clean (100) facet of the cubic polymorph of TaN (distorted structure), surface Ta atom (bonded to 5 N, and to N of the adsorbate; 0.5 Å below the adsorbate-free surface's top heavy atom) beside intact adsorbed pyridine, coverage 0.65 per nm² by r²SCAN+rVV10 (remark: the thin slab distorts; the surface is metastable, as it has a lower form) → shortest Ta–N bond length 2.17 angstrom, maximum bond distance r_max(Ta–N) 2.33 angstrom, Ta–N bond length to the adsorbate 2.14 angstrom